compound, symmetry, method, result
Cu3O12V4Y, C2/m, DFT (r2SCAN), Curie transition temperature 445 K; MFA critical temperature Tc 571 K; paramagnetic Curie temperature θp 570 K; magnon energy bandwidth 535 meV
GdH8Mg2Mn, P-3m1, DFT (r2SCAN), Curie transition temperature 4.9 K; MFA critical temperature Tc 6.8 K; paramagnetic Curie temperature θp 6.8 K; magnon energy bandwidth 0.84 meV; magnon stiffness 2.0 meV Å²; exchange constant A 0.05 pJ/m